First-principles data

[DFT (r2SCAN)] Ag (space group Fm3̄m), W substituting for Ag at the (111) coherent twin boundary: QTAIM charge of W in the site adjacent to the fault plane = 0.59 e, d_min(W–X) at the site nearest the fault plane, X = any neighboring atom = 2.89 Å, Bader charge of W far from the fault = 0.60 e, dNN(W) far from the fault = 2.889 Å, ΔV_rel at a site remote from the fault plane = -0.7 Å³
[DFT (r2SCAN)] W_Ta in a-Ta₄N₅, sample mean, one value per site (remark: a learned potential made the glass): net atomic charge of W from Bader analysis = 1.51 e, W Bader volume = 13.7 Å³, magnetic moment per W atom = 0.0 μ_B, dNN of W = 2.04 Å